Computed values

[hybrid DFT (HSE06)] YTi2Co2 (I4/mmm): density of states N(E) averaged over approximately E_F ± 0.4 eV = 0.629 states/eV per atom
[DFT-PBEsol] tetragonal Ca2Ni4PAs3 (P-4m2): density of states N(E) averaged over approximately E_F ± 0.4 eV = 0.580 states/eV per atom